crystal & space group & system & method & result \\
\hline
AuGe2SiAs3 & R3m & - & r2SCAN+rVV10 & enthalpy of formation 0.07 eV/atom \\
manganese iron hafnium nitride (MnFeHfN₃) & P3m1 & - & r²SCAN & magnetic moment per atom 0.00 μB per atom \\
calcium lanthanum oxide (Ca₂La₂O₅) & C2/m & - & r²SCAN & enthalpy of formation -3.29 eV/atom \\
Ti₄MnCo₃ intermetallic & Im3̄m & - & r²SCAN & magnetic moment per atom 0.25 μB per atom \\
Ag₃Sn₂Ge₃P₆ & I4̄3m & - & r²SCAN & bulk modulus 70 GPa \\
niobium molybdenum oxide (Nb₂MoO₆) & Pbcn & - & PET-MAD, harmonic, on a structure that the potential relaxed and DFT didn't & lowest Γ-point optical phonon frequency from a machine-learned potential (negative if imaginary) 48 cm-1; MLIP highest zone-center phonon frequency without the non-analytical correction 767 cm-1; MLIP-predicted frequency of the softest cell-doubling mode (negative for an unstable mode) 26 cm-1; largest imaginary phonon frequency from a machine-learning potential (given as negative, 0 if none) 0 cm-1; phonon ω_max (MLIP) 767 cm-1; average vibrational frequency calculated with a machine-learned force field 340 cm-1 \\
MnSc2HfSe6 & P-31c & - & r2SCAN+rVV10 & enthalpy of formation -1.63 eV/atom \\
chromium tungsten selenide (Cr₂WSe₅) & C2/m & - & r2SCAN+rVV10 & mean atomic volume 20.7 Å³ per atom \\
gallium vanadium oxide (Ga₃VO₆) & P1̄ & - & r2SCAN+U & magnetic moment per atom 0.00 μB per atom \\
niobium iron boride (NbFeB) & P6̄2m & double counting: fixed, bands: r2scan, kelvin: 600 & r2SCAN+DMFT at 600 K with a fixed double counting & smaller of the magnetic-ion shares of the valence and conduction band edge states in DMFT, taken as 0 when no gap exists or a wide band sets it 0.00 % \\
Cu₃SiO₃ & P1 & - & r²SCAN & theoretical density 4.91 g/cm^3; decomposition energy ΔEd (compound minus competing phases) 89 meV/atom; cohesive energy 4.98 eV/atom; electronic density of states at the Fermi level N(EF) 0.12 per eV per atom \\
zinc iron sulfide (ZnFe₂S₄) & Ama2 & - & r²SCAN & mean atomic volume 20.8 Å³ per atom \\
nickel tin telluride (Ni₂SnTe₃) & Pc & - & r2SCAN+rVV10 & magnetic moment per atom 0.00 μB per atom \\
yttrium bismuth indium oxide (YBiIn₂O₆) & Pmn2₁ & - & r2SCAN+rVV10 & theoretical density 7.85 g/cm^3; decomposition energy ΔEd (compound minus competing phases) 28 meV/atom; cohesive energy 5.18 eV/atom \\
Mg₆CoFe₁₆CrO₃₁N & P1 & - & r²SCAN & mean atomic volume 10.6 Å³ per atom \\
Ge₃Se₄ & P2₁2₁2₁ & - & r2SCAN+rVV10 & enthalpy of formation -0.18 eV/atom \\